{"formula": "NO on Ru(0001) precovered with C7H11 (2,4-dimethylpentadienyl) at 1.3 per nm²", "case": "1.59 nm² cell, dmpd: 2,4-dimethylpentadienyl", "xc": "RPBE//rev-vdW-DF2", "remark": "the same calculation in rev-vdW-DF2 missed its lab check on clean surfaces", "adsorption energy ΔE_ads (exothermic negative) [eV]": -2.35}
{"formula": "the reaction Hf(MeCp)* → Hf* + (MeCp)* on Si-terminated HfSi(210) (axes b < c < a)", "xc": "RPBE//rev-vdW-DF2", "remark": "this method puts whole depositions too far uphill", "energy of reaction with all species adsorbed separately [eV]": 1.75}
{"formula": "bare IrO2(110)", "case": "etch step *Ir + *OH + HCl(g) → *Ir-Cl + H2O(g) (HCl turning OH into H2O; once the site has reacted with 1 HCl), 1.20 nm² cell", "xc": "r2SCAN+rVV10", "remark": "not checked against measurements; other bonds change too", "reaction energy from the separated reactants to the separated products, at the best site found [eV]": -0.24}
{"formula": "acid hydrolysis of the Ge–O bond in the GeO2 cluster model Ge(OH)3-OGe(OH)3 by aqueous H3O⁺", "case": "explicit solvation by 4 further H2O, 1 mol dm⁻³ etchant, by an associative mechanism", "xc": "PBE0-D3(BJ)/SMD//B3LYP-D4", "remark": "this method missed its lab check; in ωB97M-V/SMD it lies below a neighboring minimum, so is no barrier from that side; probably too high, as the hydronium must stay beside the bond", "Gibbs free energy of the second transition state (H transfer) relative to the separated reactants at 25 °C [kJ/mol]": 36.7, "ΔG(TS3, H transfer) vs. separated reactants at 25 °C [kJ/mol]": 33.7}
{"formula": "HfO2", "sg": "Pca21, #29", "case": "nearest-neighbor C_O–Vac_O pair, charge +3, spin 1/2, on the O site with 3 Hf at a mean 2.10 Å and the O site with 4 Hf at a mean 2.18 Å, about C1 symmetry, nucleus: Hf with 7 O at 2.03 to 2.26 Å, 4.72 Å from the atom with the most spin", "xc": "DD-PBE0 on HSE06 geometries", "remark": "the electron may be partly the host's own", "spin density integrated over the atom's Voronoi cell [electrons]": 0.005}
{"formula": "ZnSe (F-43m) with Al on 6.25% of the Zn sites (1.4×10²¹ cm⁻³)", "case": "periodic array of neutral dopants, at the undoped r2SCAN lattice, no spin-orbit coupling", "xc": "TASK on r2SCAN geometries", "remark": "not checked against measurements; the sampled k-points may miss some valleys", "EF − EC (undoped host with the same number of electrons in jellium) [eV]": 1.226}
{"formula": "amorphous multicomponent oxide with In, Ga and Zn cations in a mole ratio of 3:1:1", "case": "O atom (bonded to 2 In and 1 Ga; 3.19 Å from the defect) at an O vacancy holding two H (charge +2; as one H on metal and a hydroxyl; the missing O was bonded to 3 In and 1 Zn; nearest metals In at 2.1 Å, In at 2.2 Å, Zn at 2.7 Å, In at 2.7 Å and Zn at 2.9 Å)", "xc": "DFT (r2SCAN)", "remark": "not checked against measurements; a learned potential made the glass; without the cell's charged background, about 0.2 eV higher per unit of positive charge; with the core hole its sign may differ", "initial-state O 1s binding energy relative to the average for oxygen in the defect-free film [eV]": -0.03, "defect-induced initial-state shift in the O 1s binding energy of the same atom [eV]": -0.01}
{"formula": "amorphous multicomponent oxide with In, Ga and Zn cations in a mole ratio of 1:4:1", "case": "O atom (bonded to 1 In, 1 Ga and 1 Zn; 2.76 Å from the defect) at interstitial H (charge +1; as a hydroxyl; nearest metals Ga at 2.4 Å, Ga at 2.4 Å, Ga at 2.8 Å, Zn at 3.0 Å and Ga at 3.1 Å)", "xc": "DFT (r2SCAN)", "remark": "such values missed their lab check; a learned potential made the glass", "¹⁷O NMR quadrupolar coupling parameter C_Q [MHz]": 4.25, "η (EFG)": 0.48}
{"formula": "porous organosilicate glass (SiCOH) with two methyl groups to three Si (modelled as Si27C18O45H54)", "case": "reaction Si-O + CH3OH → Si-OCH3 + H-O of one molecule with one Si-O bond, at one 1.62 Å bond picked as typical, with the attacked Si bonded to 3 O and 1 C, and the leaving O to 2 Si at an angle of 139° to the bond", "xc": "transition-state theory on r2SCAN+rVV10", "remark": "not checked against measurements; the glass is a bond-switching model; no tunnelling or back reaction", "log10 of the frequency factor in s⁻¹ at 900 °C, zero-point term included": 11.4}
{"formula": "a-In-Zn-O (cation ratio In:Zn = 1:2)", "case": "O atom (neighbours Zn at 1.95 Å (which has 4 O), Zn at 1.99 Å (4 O), Zn at 2.06 Å (4 O), In at 2.22 Å (4 O); 2.88 Å from the defect) at an O vacancy with one H 3.9 Å away (charge 0; as H on metal; the missing O was bonded to 1 In and 3 Zn; the metals nearest to the vacant site are In at 1.9 Å, Zn at 1.9 Å, In at 2.4 Å, In at 2.6 Å and Zn at 3.2 Å)", "xc": "DFT (r2SCAN)", "remark": "a learned potential made the glass; it may ionize in a larger cell; this form is never the stable one in HSE06", "spin-up minus spin-down s-electron count in the atomic PAW sphere [electrons]": 0.005, "p-orbital spin population in the atom's PAW sphere [electrons]": 0.048}
{"formula": "diamond-cubic Ge", "sg": "Fd-3m, #227", "case": "nearest-neighbor P_Ge–Vac_Ge pair, N↑ − N↓ equivalent to 0 μB at q = -1 and 1 μB at q = -2", "xc": "DD-r2SCAN", "remark": "the spin is unsure; depends on the cell's size", "transition level ε(1-/2-) measured from the VBM [eV]": 0.36, "transition level ε(1-/2-) measured down from the CBM [eV]": 0.34}
{"formula": "NiAl", "sg": "Pm-3m, #221", "case": "Cu on one Ni site paired with O displaced from the center of a second, vacant Ni site, CsCl-type structure, 108-site supercell, pair separation 3.30 Å, lattice-site separation 4.05 Å, 2 shared host neighbors, O coordinated by 4 Al and 1 Ni", "xc": "DFT (r2SCAN)", "V_rel(pair) − ΣV_rel(isolated defects) [Å3]": 0.2, "maximum displacement d_max of the host atoms [Å]": 0.29, "partial charge on copper from Bader analysis [e]": -1.44, "shortest Cu-Al interatomic distance [Å]": 2.51, "Cu off-site displacement [Å]": 0.02, "partial charge on oxygen from Bader analysis [e]": -1.72}
{"formula": "the first intermediate in the aqueous cleavage of the Si-Si bond of SiF3-SiH3 (a cluster model of silicon) by water (helped by NH3)", "case": "3 further explicit waters, etchant at 1 mol/L, associative path; at this point: adduct", "xc": "B3LYP-D4/C-PCM", "Si–Si distance to the leaving group [Å]": 2.347, "new Si–O bond length [Å]": 1.668, "angle θ between the newly formed bond and the bond to the leaving group (LG) [°]": 125}
{"formula": "heterobilayer of antiparallel GaSe-type AlS stacked on HfS2 in the AbC AccA configuration", "case": "stacking order: bottom → top, anions: uppercase, in-plane lattices: strained to match", "xc": "DFT (LDA)", "remark": "not checked against measurements", "interlayer distance between facing atomic planes [Å]": 2.921, "electrostatic potential step Δφ across the slab (vacuum above minus below) [mV]": 89.3, "rigid-layer shear (C) mode frequency [cm^-1]": 20.1, "layer-breathing mode (LBM) frequency for rigid layers [cm^-1]": 39.9}
{"formula": "antipolar orthorhombic Pbca Hf0.5Zr0.5O2 with cation fractions of 6.25% silicon and 6.25% cerium", "case": "unstressed, disorder represented by a single Hf14Zr14Si2Ce2O64 quasirandom cell", "xc": "r2SCAN+rVV10", "remark": "not checked against measurements", "smallest pseudocubic lattice constant [Å]": 5.032, "middle pseudocubic lattice parameter [Å]": 5.092, "largest pseudocubic lattice parameter [Å]": 5.239}
{"formula": "interstitial Ni atom in a-SiO2 with an OH:Si ratio of 1:6", "case": "charge 0 e, most stable site in each amorphous cell, cell-averaged", "xc": "HSE06 on r2SCAN geometries", "remark": "not checked against measurements; the glass is a bond-switching model; the glass settled further in some cells", "dissolution energy with respect to a free Ni atom [eV]": -1.74}
{"formula": "BCl3/Si(111)-(2×2) adatom/rest-atom reconstruction (bare)", "case": "coverage 0.65 per nm², reacted: split into BCl2 (on Si) and Cl (on Si), 1 B-Cl bond opened", "xc": "RPBE-D3//r2SCAN+rVV10", "remark": "the same calculation in r2SCAN+rVV10 missed its lab check; other products may be lower", "reactive adsorption energy from the gas (negative if exothermic) [eV]": -1.68}
{"formula": "wurtzite AlN", "sg": "P63mc", "case": "Ge on Al's site next to Ti on Al's site, charge +1, spin 1/2, about Cs symmetry, nucleus: Al with 4 N at 1.87 to 1.90 Å, 2.97 Å from the atom with the most spin, mean of 2 alike", "xc": "r2SCAN on HSE06 geometries", "remark": "the isotropic part lacks core polarization", "²⁷Al Fermi contact coupling A_iso [MHz]": 5.66, "b(²⁷Al) = (A∥ − A_iso)/2 [MHz]": 0.63}
{"formula": "chlorine transfer from SiCl4* to the Sc/Si-terminated ScSi(010) surface (c < a < b axis convention) to give SiCl3* and Cl*", "xc": "harmonic transition-state theory on optB88-vdW//rev-vdW-DF2", "remark": "the same calculation in rev-vdW-DF2 missed its lab check on barriers; it probably has a faster way to split; no saddle, as the path falls straight to the products; a reactant or product has no intact minimum", "log10 kb (s⁻¹ per site, unit coverages) at 300 °C": -21.4}
{"formula": "dangling orbital on arsenic coordinated by two Ga and one Al in the vicinity of the interface that Al2O3 forms with the As-terminated (001) surface of GaAs", "case": "1.0 Å into the GaAs from interface 2, the lower As-terminated (001) face of GaAs against Al2O3, total charge 0, reaction: As-H + HF → As-F + H2", "xc": "r2SCAN+rVV10", "remark": "one path at one site in one model; an end point may not be fully relaxed; not checked against measurements", "energy of the separated products relative to the separated reactants [eV]": -0.55}
{"formula": "amorphous Ga-Zn oxide (Ga:Zn = 1:1)", "case": "O atom (bonded to 3 Ga; 3.90 Å from the defect) at interstitial H (charge -1; as a hydroxyl; nearest metals Zn at 2.4 Å, Ga at 2.4 Å, Zn at 2.4 Å, Zn at 2.6 Å and Ga at 3.2 Å)", "xc": "HSE06 on r2SCAN geometries", "remark": "such values missed their lab check; a learned potential made the glass; metals trap two of the electrons; includes a lasting rearrangement of the glass", "¹⁷O NMR quadrupolar coupling parameter C_Q [MHz]": 5.49}
{"formula": "CH2OH coadsorbed with acac on Mo(321) (acac preadsorbed at 1.8 nm⁻²)", "case": "1.67 nm² cell, acac: acetylacetonate", "xc": "r2SCAN+rVV10//rev-vdW-DF2", "remark": "the same calculation in rev-vdW-DF2 missed its lab check on clean surfaces; the layer has a lower arrangement that the search missed", "formation energy w.r.t. CH4(g) + H2O(g) + H2(g) [eV]": 0.31}
{"formula": "a-Si3N4 (NH2 areal density = 4.3 nm⁻², NH areal density = 4.3 nm⁻²)", "case": "etch step (*N)3Si(NH2) + HF(g) + NH3(g) → (*N)2SiF(NH2) + *NH + NH3(g) (HF breaking the Si-N back bond, with NH3 as the proton's relay), Si site, reactant r(Si-N) = 1.73, 1.73, 1.79, 1.79 Å, rupture of the 1.79 Å bond, A_cell = 1.16 nm²", "xc": "r2SCAN+rVV10", "remark": "this method missed its lab check on barriers; a higher saddle may lie on the way; a lower path may exist; its edge-sharing tetrahedra may be unusually reactive; one patch of a glass that a learned potential made; one site of one small amorphous model; other bonds change too; the product has a lower form; the saddle covers only a later part of the step; the saddle covers only part of the step; the surface is metastable, as it has a lower form", "reverse activation energy from an intermediate [eV]": 0.65}
{"formula": "O_i near the a-Al2O3/a-In3GaZn2O8 interface", "case": "1.4 Å into the amorphous Al2O3 layer from interface #2, charge-+2 geometry bonded to 1 Al + 2 O, charge--2 geometry bonded to 3 Al + 1 In", "xc": "hybrid DFT (HSE06)", "remark": "one site in one model", "total spin moment in charge state 0 [μB]": 0.00, "distance from the O atom to its nearest bonded neighbour, O, charge state 0 [Å]": 1.473, "IAO-based partial atomic charge on O at total charge 0 [e]": -0.47}